DFT results

BLYP run on Pt4AgTi4Cu (Pmm2, #25) (remark: doubtful: it includes the strain energy of another functional's geometry) finished: mixing enthalpy with respect to Pmmm Pt4AgCu5 and Pmmm Pt4AgTi5 = -45.34 meV per atom